First-principles data

At the DFT-LDA level, the (211) surface of Sc3MgC (Pm-3m) shows a surface energy per unit area of 1.7 J/m2.